{"compound": "BaCrSb2", "space_group": "I4/mmm", "system": "+1.6% uniaxial strain along [001]", "method": "PBEsol", "⟨ε⊥⟩ [%]": -0.490}
{"compound": "AlVSe4", "space_group": "I-4, tetragonal", "method": "PBEsol", "cell length a [angstrom]": 5.459, "c lattice constant [angstrom]": 10.13, "D_calc [g/cm³]": 4.330, "⟨dNN⟩ [angstrom]": 2.301}
{"compound": "MnCl3 (manganic chloride)", "space_group": "P3_212, trigonal", "method": "rVV10", "remark": "not the ground state; doubtful: the cells may differ in a second way, such as a distortion that only some of them made, so their differences needn't come from the stated change", "D_calc [g/cm³]": 2.892, "c lattice constant [angstrom]": 17.30}
{"compound": "brownmillerite Sr2In2O5", "method": "r2SCAN", "maximum first-shell bond length around strontium [angstrom]": 2.813}
{"compound": "NbRuSb", "space_group": "F-43m, cubic", "system": "in the NbCoSb lattice", "method": "PBE", "⟨dNN⟩ [angstrom]": 2.586, "average distance from the Ru site to its 8 nearest neighbors [angstrom]": 2.586}
{"compound": "TiN (titanium(III) nitride)", "method": "r2SCAN", "density of states within about 0.2 eV of the Fermi energy [states/eV per atom]": 0.407, "mean Fermi velocity ⟨vF⟩ [10⁵ m/s]": 7.308, "VRH shear modulus G [GPa]": 197.8, "E_Hill [GPa]": 485.0, "elastic stiffness constant C11 [GPa]": 611.0, "elastic stiffness constant C12 [GPa]": 136.6, "measured": "shear modulus = 173 GPa (Brillouin scattering), Young's modulus = 350 GPa, C11 = 625 GPa (cubic), C12 = 165 GPa (cubic)"}
{"compound": "ordered W0.25Mo0.75Te2", "space_group": "Pm, monoclinic", "system": "uniaxially strained by +1% along [010]", "method": "PBE+D3(BJ)", "maximum first-shell bond length around molybdenum [angstrom]": 2.880, "⟨ε⊥⟩ [%]": -0.312}
{"compound": "ScCr6Ge6", "space_group": "P6/mmm", "method": "PBE", "magnetic moment [Bohr magnetons per atom]": 0.00}
{"compound": "ordered Si0.5Ge0.125Sn0.375", "space_group": "Cm, monoclinic", "method": "PBE", "remark": "doubtful: it includes the strain energy of another functional's geometry", "ΔEf [eV/atom]": 0.19}
{"compound": "TiMo2NbS8", "space_group": "P3m1", "system": "+1% biaxial strain in the (0001) plane", "method": "LDA", "density of states within about 0.4 eV of the Fermi energy [states/eV per atom]": 0.329}
{"compound": "CdMnSeTe", "space_group": "I-4m2", "method": "PBE", "remark": "not the ground state", "maximum local spin moment [μ_B]": 4.289}
{"compound": "CdMnCl4", "system": "sheet, +1.2% in-plane biaxial strain", "method": "HSE06", "maximum local spin moment [μ_B]": 4.562}
{"compound": "ordered GaTe0.5Se0.5", "system": "sheet", "method": "PBE+D3(BJ)", "average in-plane Young's modulus Y2D [N/m]": 62.06}
{"compound": "Sr2ZrRuO6", "space_group": "I4/m, tetragonal", "method": "MACE-MPA-0 (machine-learned potential)", "remark": "without LO-TO splitting", "highest-frequency Γ mode without LO–TO splitting [1/cm]": 720}
{"compound": "CuAlAsBr", "space_group": "I2_12_12_1, orthorhombic", "system": "(001) in-plane biaxial strain of +1.6%", "method": "PBE0", "theoretical minimum direct band gap [eV]": 2.854}
{"compound": "CsFe2SiAs", "space_group": "I4mm", "system": "+1.5% biaxial strain in the (001) plane", "method": "PBE", "magnetic moment [Bohr magnetons per atom]": 0.47}
{"compound": "cubic barium metatitanate", "method": "PBE", "lowest zone-centre optic mode frequency (negative when imaginary) [1/cm]": -249.5, "average high-frequency dielectric constant": 6.802, "measured": "BaTiO3 (P4mm): electronic permittivity = 5.76 (square of refractive index)"}
{"compound": "Zr3Nb3C2N4", "space_group": "P4mm", "system": "+3% biaxial strain in the (001) plane", "method": "PBE", "theoretical bandgap [eV]": 0.00}
{"compound": "Pb3Zn2S4Se", "space_group": "R3m, rhombohedral", "method": "PBEsol", "ΔEf [eV/atom]": -0.58}
{"compound": "AgSn3", "space_group": "P-6m2, hexagonal", "method": "PBE", "ΔEf [eV/atom]": 0.06}
{"compound": "ordered Sn0.375Ge0.625", "space_group": "Pm, monoclinic", "method": "PBEsol", "cell length a [angstrom]": 7.341, "b lattice parameter [angstrom]": 4.248, "c lattice constant [angstrom]": 13.90, "D_calc [g/cm³]": 5.511, "⟨dNN⟩ [angstrom]": 2.565, "interaxial angle β in the conventional cell [degrees]": 90.04}
{"compound": "HfTi2W3N6", "space_group": "P3m1", "system": "+1% biaxial strain in the (0001) plane", "method": "PET-OMAD-S (machine-learned potential)", "ΔE vs. the undeformed cell [meV per atom]": 3.235, "direction-averaged in-plane stress σip (positive for tension) [GPa]": 5.018}
{"compound": "zinc-blende GaAs", "space_group": "F-43m", "method": "WC", "theoretical bandgap [eV]": 0.36, "measured": "band gap = 1.4 eV (300 K)"}
{"compound": "ZnSiN2 (zinc silicon nitride)", "space_group": "P2_1/c, monoclinic", "system": "under 5 GPa", "method": "r2SCAN", "D_calc [g/cm³]": 4.780, "⟨dNN⟩ [angstrom]": 1.786, "minimum nearest-neighbour distance for Zn [angstrom]": 1.950}